r²SCAN+D4 run on As1 Br2 N4 Zr4 (No. 166) finished: formation enthalpy = -1.76 eV/atom
r2SCAN run on W2MoB6 (Cmcm) finished: formation enthalpy = -0.36 eV/atom